Computed values

At the PBEsol level, monoclinic AuAgSb<sub>3</sub> (gold silver antimonide) [C2, no. 5] shows an electronic DOS in a window of about ±0.2 eV centered on the Fermi energy of 0.435 states/eV per atom.